When low-density amorphous InGaZnO4 (mass density 5.24 g/cm³) containing an H_i defect (per-site values, averaged) is calculated with HISS + transition-state theory with r²SCAN prefactors (remark: a learned potential made the glass; not checked against measurements; in r2SCAN it would probably ionise first at some sites; a larger cell would probably lower r2SCAN's barrier at some sites), the log10(k/s⁻¹) for the lowest-barrier M–H → hydroxyl conversion at 100 °C, q = -1 is -3.8, the log10(k/s⁻¹) for the lowest-barrier M–H → hydroxyl conversion at 250 °C, q = -1 is 1.1 and the log10(k/s⁻¹) for the lowest-barrier M–H → hydroxyl conversion at 400 °C, q = -1 is 3.8.